Calculated properties

r²SCAN gives the (001) facet of Hf2 Zn3 (Cmcm, no. 63) a work function φ of 4.35 eV.
optB86b-vdW predicts that Ge2 Se3 (R-3m, no. 166) has a density ρ of 5.71 g/cm³, an energy above the lowest-energy combination of other phases of 20 meV atom⁻¹ and an electronic density of states at the Fermi level N(E_F) of 0.48 per eV per atom.